Crystal & Symmetry & System & Functional & Frequency below which heat is carried in 100 nm grains (50%) [cm-1] & Frequency below which heat is carried in 100 nm grains (90%) [cm-1] \\
\hline
triclinic NiV(BO$_3$)$_2$ & #2 & absolute temperature 600 K & r2SCAN+U & 140 & 337 \\